{"compound": "bare wurtzite ZnO(10-10)", "system": "ordered monolayer of the alcohol C12H26O (R-OH → RO* + H*, R = dodecyl, H* on a surface anion), 3.98 molecules per nm², 2 per cell", "method": "rev-vdW-DF2", "remark": "not checked against measurements; protons moved, so the layer isn't quite the equation's product", "SAM formation energy per molecule vs the unfunctionalized surface and gas-phase precursor (negative if exothermic) [eV]": -2.31, "areal reaction energy ΔE/A (uncoated surface and gas as reference, ΔE < 0 favorable) [eV/nm²]": -9.2}
{"compound": "pristine Ru(0001)", "system": "ordered monolayer of the phosphonic acid C12H27O3P (R-PO(OH)2 → RPO3H* + ½ H2, R = dodecyl), 4.54 × 10¹⁴ molecules/cm², 2 per cell", "method": "rev-vdW-DF2", "remark": "not checked against measurements", "SAM formation energy per molecule vs the unfunctionalized surface and gas-phase precursor (negative if exothermic) [eV]": -3.02, "areal reaction energy ΔE/A (uncoated surface and gas as reference, ΔE < 0 favorable) [eV/nm²]": -13.7, "work function Φ of the uncoated substrate [eV]": 5.34}
{"compound": "uncoated beta-Ga2O3(010)", "system": "ordered monolayer of the carboxylic acid C9H18O2 (R-COOH → RCOO* + H*, R = octyl, H* on a surface anion), 4.37 × 10¹⁴ molecules/cm², 3 per cell", "method": "r²SCAN+rVV10 on rev-vdW-DF2 geometries", "remark": "not checked against measurements; the uncoated surface has a lower, rebuilt form", "SAM formation energy per molecule vs the unfunctionalized surface and gas-phase precursor (negative if exothermic) [eV]": -3.23}
{"compound": "bare (101)-oriented anatase TiO2 substrate", "system": "ordered monolayer of the carboxylic acid C12H22O2 (R-COOH → RCOO* + H*, R = undec-10-enyl, H* on a surface anion), 5.17 × 10¹⁴ molecules/cm², 2 per cell", "method": "r²SCAN+rVV10 on rev-vdW-DF2 geometries", "remark": "not checked against measurements", "SAM formation energy per molecule vs the unfunctionalized surface and gas-phase precursor (negative if exothermic) [eV]": -2.13}
{"compound": "uncoated rutile-phase SnO2(110)", "system": "ordered monolayer of the carboxylic acid C9H18O2 (R-COOH → RCOO* + H*, R = octyl, H* on a surface anion), 2.33 × 10¹⁴ molecules/cm², 1 per cell", "method": "rev-vdW-DF2", "remark": "not checked against measurements; sensitive to the slab's thickness", "SAM formation energy per molecule vs the unfunctionalized surface and gas-phase precursor (negative if exothermic) [eV]": -3.03, "areal reaction energy ΔE/A (uncoated surface and gas as reference, ΔE < 0 favorable) [eV/nm²]": -7.1}
{"compound": "bare Au(111)", "system": "ordered monolayer of the phosphonic acid C11H26NO3P (R-PO(OH)2 → RPO3H* + ½ H2, R = 11-aminoundecyl), 4.58 molecules per nm², 1 per cell", "method": "optB88-vdW on rev-vdW-DF2 geometries", "remark": "not checked against measurements; without the herringbone reconstruction", "SAM formation energy per molecule vs the unfunctionalized surface and gas-phase precursor (negative if exothermic) [eV]": -1.92}
{"compound": "bare tetragonal SrTiO3(001), TiO2-ended", "system": "ordered monolayer of the thiol C8H18S (R-SH → RS* + H*, R = octyl, H* on a surface anion), 3.3 × 10¹⁴ molecules/cm², 1 per cell", "method": "rev-vdW-DF2", "remark": "not checked against measurements", "SAM formation energy per molecule vs the unfunctionalized surface and gas-phase precursor (negative if exothermic) [eV]": -1.60, "areal reaction energy ΔE/A (uncoated surface and gas as reference, ΔE < 0 favorable) [eV/nm²]": -5.3}
{"compound": "bare monoclinic ZrO2(001)", "system": "ordered monolayer of the thiol C10H5F17S (R-SH → RS* + H*, R = 1H,1H,2H,2H-perfluorodecyl, H* on a surface anion), 3.73 molecules per nm², 1 per cell", "method": "r²SCAN+rVV10 on rev-vdW-DF2 geometries", "remark": "not checked against measurements; the surface may rebuild to a lower form", "SAM formation energy per molecule vs the unfunctionalized surface and gas-phase precursor (negative if exothermic) [eV]": -2.48}